| compound | space group | case | theory | remark | CBM effective mass [m0] | experiment |
|---|---|---|---|---|---|---|
| In2GeSiO7 | Cm, No. 8 | +1.5% uniaxial strain along [100], other dimensions held | PBE+D3(BJ) | - | 0.29 | - |
| Ba2AlNbO6 | P4/mmm | - | PBEsol | doubtful: the gap is so narrow that the bands may be inverted | 0.40 | - |
| NbZrSrKO6 | P4/nmm, No. 129 | +1.5% biaxial strain in the (001) plane | r²SCAN | doubtful | 0.48 | - |
| SiO2 | Ima2 | - | PBE | - | 1.23 | SiO2 (amorphous): electron mass = 0.5 m_e (film, tunnelling effective mass, thermally grown thin oxide, Fowler-Nordheim tunnelling) |
| Al4GaIn2Sb7 | Imm2, No. 44 | - | LAK | - | 0.07 | - |
| ordered Hf0.25Zr0.75O2 | P-4m2, No. 115 | - | rev-vdW-DF2 | - | 0.87 | - |
| B1 calcium sulfide | - | at 0.5 GPa | PBE | - | 0.42 | - |
| CaH4ZnO4 | - | freestanding sheet, -1% biaxial strain in its plane | rev-vdW-DF2 | - | 0.48 | - |
| BaO6BrCl | Cc, No. 9 | +1.6% biaxial strain in the (010) plane | PBE+D3 | doubtful | 1.75 | - |
| w-BN | P63mc | +1.2% uniaxial strain along [1-100] | GLLB-SC | - | 0.43 | - |
| K2TaSbO6 | Fm-3m | - | PBE | - | 0.35 | - |
| Ga5AlP5As | Cm | at 1 GPa | LDA | doubtful | 0.24 | - |
| Sr2GeMnO6 | P-3m1, No. 164 | at 6 GPa | PBEsol | not the ground state | 1.76 | - |
| Sr2ScTaO6 | C2/c | - | PBE | - | 0.68 | - |
| CdGa2PbO6 | R-3 | at 3 GPa | r²SCAN | - | 0.26 | - |
| Li3AlH6 (lithium aluminum hexahydride) | R-3, No. 148 | +3% uniaxial strain along [0001] | AM05 | - | 0.61 | - |
| SnGeTi2O8 | P3 | - | LDA | doubtful | 3.23 | - |
| ZrAl2BaO6 | P4/mmm, No. 123 | - | PBEsol | - | 0.58 | - |
| SnZrPb2O6 | P4mm, No. 99 | -1.2% uniaxial strain along [001] | PBE | - | 0.34 | - |
| AlB2N3 | Fmm2, No. 42 | - | rVV10 | - | 0.65 | - |
| BAlAsSb | R3m, No. 160 | - | rSCAN | - | 0.33 | - |
| ordered BaZr0.5Ti0.5O3 | P4/mmm, No. 123 | - | PBE | - | 0.58 | - |
| PbTiS3 | Amm2 | - | PBE | - | 0.66 | - |
| ordered Mg0.5Zn0.5Se | P3m1, No. 156 | - | GLLB-SC | - | 0.17 | - |